Simulation summary

Crystal; Symmetry; Case; Method; Remark; Result
4H-SiC; P6_3mc, No. 186; Ti–Cl complex (Ti_{Si}–Cl_{C}), 4H polytype, charge +1, spin 1, on the quasi-cubic site of C and the quasi-cubic site of Si, about Cs symmetry, nucleus: Ti with 4 C at 1.96 to 2.38 Å, 1 Cl at 2.41 Å and 1 Si at 2.63 Å, part of the defect and with the most spin; PBEsol on HSE06 geometries; "not checked against measurements; the ground state is unsure"; ⁴⁷Ti quadrupolar coupling constant 55.5 MHz
rutile SnO2; P4_2/mnm, No. 136; Cd-for-Sn substitution (Cd_{Sn}), Q = 0, S = 1, pseudo-D2h symmetry; HSE06; -; "total cadmium spin population 0.24 electrons; total oxygen spin population 1.80 electrons; total tin spin population -0.03 electrons"